{"compound": "gas-phase ion-pair formation e⁻ + GaCl2(NMe3) → GaCl2⁻ + NMe3⁺ + e⁻", "method": "B2GP-PLYP-D3(BJ)//ωB97X-D3(BJ)", "remark": "not checked against measurements", "thermodynamic threshold (T = 0 K) [eV]": 5.97}
{"compound": "electron-impact ion-pair formation from gas-phase BCl(NH3) producing BCl⁻ and NH3⁺", "method": "B2GP-PLYP-D3(BJ)//ωB97X-D3(BJ)", "remark": "not checked against measurements", "thermodynamic threshold (T = 0 K) [eV]": 10.34}